Calculated properties

Formula	Symmetry	System	Method	Remark	Result
RuNi$_{2}$Pt$_{2}$Pd intermetallic	#123	-2% biaxial strain in the (001) plane	PET-OMat-S (machine-learned potential)	-	atomic volume 13.5 Å^3/atom
NiCu$_{4}$ intermetallic	#84	at 8 GPa	GGA-PBEsol	-	density of states within about 0.4 eV of the Fermi energy 0.473 states/eV per atom
TiAu$_{2}$Zn intermetallic	#123	on the lattice of TiAu2Al	r²SCAN	without LO-TO splitting	maximum zone-center phonon frequency (no LO-TO splitting) 216 cm^-1
ordered In$_{0.4}$Ga$_{0.6}$N	#160	-	GGA-PBEsol	doubtful: the gap is so narrow that the bands may be inverted	electron band mass 0.05 m_0
TaSn3S6Se2	Pm	-	rev-vdW-DF2	doubtful: the average over energy may be far from the value at the Fermi level itself, and can even change the other way	density of states within about 0.4 eV of the Fermi energy 0.184 states/eV per atom
potassium lead bromide (K$_{2}$PbBr$_{4}$)	#12	-	HSE	-	computed band-gap energy 3.77 eV
Ti$_{3}$Co$_{5}$Al$_{2}$ intermetallic	#123	+1.2% biaxial strain in the (001) plane	PET-OMat-S (machine-learned potential)	-	strain energy 2.808 meV atom⁻¹; average of the two in-plane principal stresses (tension taken as positive) 2.936 GPa
IrCu11	C2/m	-	optPBE-vdW	-	atomic volume 12.4 Å^3/atom